According to r2SCAN meta-GGA, KNa2TlBr2Cl2 [No. 10] has a max. Γ phonon freq. (computed cell) of 185.8 cm⁻¹ and a ΔE_mix vs. P2/m KNa2TlCl4 and P2/m KNa2TlBr4 of 11.03 meV atom⁻¹.